Tl2HgGeS4 in I-42m by r²SCAN+rVV10 -> largest principal effective mass of holes 3.16 m_0, splitting between the top two valence bands at the VBM 0.99 eV, smallest splitting between the lowest and next conduction bands near the conduction band minimum 1.08 eV, smallest energy separation to the next band among states near the valence band maximum 0.71 eV
CaLaNSe in R3m by DFT (r2SCAN) -> volumetric mass density 5.14 g/cm3, energy relative to competing phases 97 meV/atom, crystal binding energy relative to isolated atoms 5.16 eV atom⁻¹
PbTiO3 in Cmcm by hybrid DFT (HSE06) -> theoretical lowest direct bandgap 4.49 eV, volumetric mass density 6.52 g/cm3, energy relative to competing phases 160 meV/atom [experimental value: PbTiO3 (P4mm): density = 7.96 g/cm³]
Ti2Au5O in P-3m1 by the learned potential PET-MAD, at its own relaxed structure and not DFT's -> mean atomic volume of the MLFF-optimized structure 15.68 Å³/atom, MLIP formation energy (MLIP-relaxed structures) -0.775 eV atom⁻¹, ML-potential decomposition energy (negative if stable, all structures relaxed with the same potential) 134 meV/atom